DFT results

Q: What does r2SCAN+rVV10 give for the reaction Si-H* + AlEt3 → Si-Et* + AlHEt2 (ligand's swap with surface hydrogen) on (2×1) dimer reconstruction of silicon (100) bearing one chemisorbed hydrogen atom on each dimer atom (1.18 nm² surface cell)?
A: The saddle-point distance R(Si···C) of the bond formed in the reaction is 2.52 Å, the saddle-point distance R(Al···H) of the bond formed in the reaction is 1.70 Å, the TS bond length of the scissile Si-H bond is 1.66 Å and the TS bond length of the scissile Al-C bond is 2.08 Å.